Computed values

DFT-LDA predicts that Al₃As₂GaInP₃ [Pm, no. 6] has a hole effective mass m_h* harmonically averaged over directions of 0.287 m₀.
rev-vdW-DF2 predicts that a two-dimensional crystal of Ge₂SSe₃Sn₂ [Pm, no. 6] (thickness 1 layer) has a hole effective mass m_h* harmonically averaged over directions of 0.347 m₀.